Simulation summary

We ran r2SCAN+rVV10 on La4IrAsSe2 (P2/m) and found that its unscreened intraband plasma energy is 2.18 eV, its minimum unscreened plasma energy over polarizations is 1.83 eV, its energy of the lowest-lying plasmon is 11.59 eV, its solar energy absorption of an opaque layer is 67 %, its T_lum (film thickness 10 nm) is 48 % and its energy width ΔE of the hyperbolic window is 0.13 eV.